Computed values

When Hg$_{2}$CdTe$_{3}$ [#9] is calculated with r2SCAN meta-GGA, the computed Kane energy at the minimum direct band gap is 11.74 eV. We ran r2SCANh on Cs3IO5 [P4/nmm] and found that its heat of formation is -1.21 eV/atom. We ran r2SCAN meta-GGA on tetragonal Ta$_{5}$Si$_{3}$ and found that its heat of formation is -0.61 eV/atom. Experimentally, it has a formation enthalpy of -335 kJ/mol (298 K). We ran Boltzmann equation in r2SCAN+U, with P's mass set to 74.9 on Cu5O2(PO4)2 [P-1] (temperature: 300, mass of: P, mass: 74.9) (remark: without scattering by spins) and found that its r2SCAN+U Boltzmann-transport lattice thermal conductivity κ$_{lat}$ at 300 K, averaged over x, y and z, with the mass of one element artificially changed is 1.61 W/m-K, its lattice thermal conductivity along the most conductive direction at 300 K from the Boltzmann transport equation (r2SCAN+U, atomic mass of one element changed) is 2.16 W/m-K, its minimum over directions of the lattice thermal conductivity κ$_{l}$ at 300 K from r2SCAN+U Boltzmann transport with mass substitution on one element is 1.00 W/m-K, its max/min anisotropy of κ$_{lat}$ at 300 K from the r2SCAN+U phonon BTE with mass substitution on one element is 2.17, its average isotopically pure lattice thermal conductivity at 300 K (BTE, r2SCAN+U, atomic mass of one element modified) is 1.62 W/m-K and its r²SCAN+U phonon BTE thermal conductivity in the a direction at 300 K with a modified mass for one atomic species is 1.84 W/m-K. We ran PBEsol+U+V on TiNb$_{3}$S$_{6}$ [#182] (element: Ti) and found that its average U value from linear response theory is 5.48 eV, its metal–ligand Hubbard ⟨V⟩ (LR) is 0.71 eV and its d-orbital contribution to the valence band maximum from PBEsol+U+V is 69 %. When Mg$_{2}$Al$_{2}$Se$_{4}$S [#156] is calculated with rev-vdW-DF2, the computed electronic band gap is 1.19 eV. We ran AMSET without the carriers' screening of phonons (r2SCAN's bands fitted to HSE06's, with spin-orbit coupling) on chalcopyrite LiGaTe2 [I-42d] and found that its electron mobility at 600 K (AMSET) is 14 cm²/Vs, its peak n-type thermoelectric power factor S²σ at 600 K from AMSET is 15.3 μW/(cm K²), its n-type Seebeck coefficient S (10¹⁹ cm⁻³, 600 K, AMSET) is -466 μV/K, its peak n-type ZT at 600 K with an assumed lattice thermal conductivity is 0.66, its electron drift mobility along the second-best axis at T = 600 K from AMSET is 16 cm²/Vs and its 1/τ$_{POP}$ (electrons, pure crystal, 600 K) is 129.7 per ps. When Hf$_{5}$CrSb$_{2}$ [#140] is calculated with r2SCAN, for the best-conducting or the mean polarisation (remark: above a zero of ε1 at 0.83 eV that is too damped to count), the first plasmon energy E$_{p}$ (best-conducting or mean polarisation) is 18.33 eV. When dolomite-type SrSn(BO$_{3}$)$_{2}$ is calculated with HSE06 with spin-orbit coupling, on the junction's k-mesh, the computed band gap of the junction material with spin-orbit coupling is 5.77 eV. We ran r2SCAN+rVV10, harmonic on Sc3SbTe2 [Immm] and found that its lowest cell-doubling phonon frequency (r2SCAN, negative if imaginary) is 49 1/cm, its largest vibrational wavenumber at the Brillouin-zone centre (r2SCAN, LO shift omitted) is 225 1/cm, its minimum optical phonon frequency at q = 0 (r2SCAN, imaginary given as negative) is 59 1/cm, its average phonon frequency ⟨ω⟩ calculated with r2SCAN is 139 1/cm, its zero-point vibrational energy (ZPVE) from the r2SCAN meta-GGA is 25.9 meV per atom and its r2SCAN first phonon gap ω$_{top}$/ω$_{bottom}$ (no gap = 1) is 1. When AsTeSe [#12] is calculated with r2SCAN+rVV10, the mean atomic volume is 27.2 Å³/atom. We ran HSE06 hybrid DFT on Ag$_{2}$CdSiTeSe$_{3}$ [#8] and found that its computed minimum direct band gap is 1.26 eV. When Rb$_{2}$MgGeTe$_{4}$ [#121] is calculated with r2SCAN meta-GGA, the mean atomic volume is 35.9 Å³/atom. When AgCuGa$_{2}$Te$_{2}$S$_{2}$ [#5] is calculated with r2SCAN+rVV10, the lattice thermal conductivity along the most conductive direction at 300 K (BTE, r2SCAN) is 1.57 W/m-K. When V2AlC MAX phase [P63/mmc] is calculated with phonons alone in r2SCAN, at 300 K, the electron MFP at 300 K (r²SCAN, incl. SOC correction if any) is 7.0 nm and the resistivity due to phonon scattering at 300 K, calculated with the r2SCAN functional and any correction for spin-orbit interaction is 18.59 micro-ohm cm. When FeV$_{2}$O$_{6}$ [#12] (gap: HSE06, wavelength: 193, period: 100, width: 30, height: 150) is calculated with an index that was given by hand (remark: with an index that was given by hand), the wire-grid polarisation extinction ratio for 193 nm light is 30.3 dB, the transmittance of the wire-grid polariser at a wavelength of 193 nm is 28 %, the film refractive index at 193 nm is 2.03 and the imaginary part of the film's refractive index at 193 nm is 1.44.